DFT results

crystal  case  method  remark  e33 [C m⁻²]  e31 [C m⁻²]  e15 [C m⁻²]  e31,f piezoelectric coefficient of a substrate-clamped film [C m⁻²]
titanium-doped wurtzite ZnO (2.08% of the cation sites) with 2.08% compensating cation vacancies  stress-free, Zn₄₆TiO₄₈ SQS supercell, one configuration, monodomain  DFT (PBEsol)  not checked against measurements  1.20  -0.64  -0.48  -1.25